Al2Ga2SiO8 [Cm, #8], (001)-plane biaxial strain: +1.5%, cell clamped out of plane by DFT-r2SCAN -> CBM effective mass 0.37 mₑ
ordered Ba0.5Sr0.5TiO3 [Pm, #6], +3% uniaxial strain parallel to [100] by DFT-PBE -> CBM effective mass 0.70 mₑ
Ti2SnPb3O9 [Cmmm, #65], at 3 gigapascals by DFT-r2SCAN (remark: doubtful) -> CBM effective mass 1.29 mₑ
ordered Sn0.5Ge2.5N4 [F-43m, #216] by GLLB-SC -> CBM effective mass 0.16 mₑ
ordered Ge1.5Si1.5N4 [Pm, #6], (001) plane strained biaxially by -1% by PBE+D3(BJ) -> CBM effective mass 0.37 mₑ
Al4GaInP6 [C222, #21] by GLLB-SC (remark: doubtful) -> CBM effective mass 0.37 mₑ
Zr2PbBaO6 [Pmm2, #25], (001) plane strained biaxially by +1.5% by DFT (LDA) -> CBM effective mass 0.70 mₑ
ordered Sc0.2Ga0.4Al0.4N [R3m, #160] by DFT-PBE -> CBM effective mass 0.23 mₑ
SeBr [Aea2, #41], at 2 gigapascals by rev-vdW-DF2 -> CBM effective mass 0.34 mₑ
AuScO2 [P63/mmc], +3% biaxial strain in the (0001) plane by revPBE -> CBM effective mass 0.64 mₑ
InAlYN3 [P3m1, #156] by DFT-PBE -> CBM effective mass 0.43 mₑ
MgZn5O6 [Cm], -1.2% biaxial strain in the (001) plane by DFT-PBE -> CBM effective mass 0.19 mₑ